Calculated properties

Task: estimate the HSE06 on r2SCAN geometries result for a Ga atom (neighbours O at 1.85, 1.87 and 1.92 Å; H at 1.60 Å; nearest metal Ga at 2.80 Å; 1.6 Å from the defect) at an O vacancy holding one H (charge -1; as H on metal; the missing O was bonded to 3 Ga; nearest metals Ga at 1.5 Å, Ga at 1.5 Å, Ga at 1.8 Å, Ga at 3.3 Å and Ga at 3.5 Å) in amorphous Ga-Zn oxide (Ga:Zn = 5:1) (remark: such values missed their lab check; a learned potential made the glass; metals trap two of the electrons).
Answer: C_Q(⁷¹Ga) -26.3 MHz and ηQ 0.53

Task: estimate the LAK on r2SCAN geometries result for a Ga atom (neighbours O at 1.87, 1.90, 1.92, 1.95 and 2.09 Å; nearest metal Ga at 2.94 Å; 2.3 Å from the defect) at interstitial H (charge +1; as a hydroxyl; nearest metals Ga at 2.3 Å, Zn at 2.5 Å, Zn at 2.5 Å, Ga at 2.9 Å and Ga at 3.1 Å) in amorphous Ga-Zn oxide (Ga:Zn = 2:1) (remark: such values missed their lab check; a learned potential made the glass).
Answer: C_Q(⁷¹Ga) 32.8 MHz and ηQ 0.43